Simulation summary

r2SCAN+rVV10 predicts that an isolated slab with 6 metal-atom layers built from bulk P21/c HfO<sub>2</sub> in the (-111) orientation (bare, doped with 2 Nd for Hf and 1 O vacancy per 44 Å² cell, dopants in the second cation layer) (remark: this method missed its lab check) has a segregation energy from the film's middle (negative if favorable) of -0.330 eV per Nd.